DFT results

Compound  Space group  System  lab value  Method  Remark  Result
SiO2  P6322  -  SiO2 (phase not stated): band gap 9.0 eV (300 K)  GGA-PBEsol  -  calculated widest gap in the density of states around E_F 5.511 eV; calculated occupied-unoccupied gap 5.511 eV
monoclinic In5As3S3  Pm  Sn_In defect (next to 4 As), site fraction 1/15  -  HSE  doubtful  substitution energy 1.38 eV
Ta5Rh  Cmmm  (010) surface, 6.8 Å film  -  r²SCAN+SOC  doubtful: it includes the strain energy of another functional's geometry  surface formation energy 3.03 J m-2
monoclinic Rb2CaZn2Se3S  Cm  -  -  r²SCAN+D4  -  highest Gamma-point phonon wavenumber of the calculated cell 261.2 1/cm; energy of mixing ΔE_mix (reference states: Rb2CaZn2Se4 and Rb2CaZn2S4, both in space group C2/m) 9.794 meV per atom